DFT (r2SCAN) predicts that Al2BP3 (P3m1) (remark: without LO-TO splitting) has a highest optical phonon frequency at Γ of 712 cm-1.